First-principles data

Within rev-vdW-DF2, CH3NH adsorbed on the Ru(10-11) surface (remark: this method missed its lab check) is found to have a formation energy (against CH4(g), NH3(g) and H2(g)) of -0.17 eV.